Computed values

Formula & Space group & Functional & Magnetic moment [μB/atom] \\
\hline
LaRuC2 & Cmcm & r2SCAN & 0.00 \\
211 MAX phase Nb$_{2}$AlC & - & r2SCAN & 0.00 \\
NaP$_{5}$ (sodium phosphide) & P2$_{1}$/m & r2SCAN+rVV10 & 0.00 \\
InNb$_{2}$NCl$_{2}$ & P-3m1 & PBEsol & 0.00 \\
alpha-BiBr & C2/m & r2SCAN+D4 & 0.00 \\
Ti-Nb-Mo compound TiNbMo$_{4}$ & P4/mmm & PBEsol & 0.00 \\
beta-Ag$_{2}$CdI$_{4}$ & I-4 & r2SCAN+rVV10 & 0.00 \\
KAcSn$_{2}$O$_{6}$ (potassium actinium tin oxide) & Cm & r2SCAN & 0.00 \\
NaMgPO$_{4}$ & Pnma & r2SCAN+rVV10 & 0.00 \\
Al$_{4}$As$_{2}$O$_{9}$ & Pbam & r2SCAN & 0.00 \\
D019 LaAl$_{3}$ & - & r2SCAN & 0.00 \\
Be$_{3}$ZnPo$_{4}$ & I-42m & r2SCAN & 0.00 \\
Hg$_{2}$SnBr$_{6}$ (mercury tin bromide) & P-1 & r2SCAN+rVV10 & 0.00 \\
Rb$_{2}$CuTaS$_{4}$ (rubidium copper tantalum sulfide) & Fddd & HSE06 & 0.00 \\
Zr$_{2}$InN MAX phase & - & r2SCAN+rVV10 & 0.00 \\
Li-In-Pb compound LiIn$_{2}$Pb & P4/mmm & r2SCAN & 0.00 \\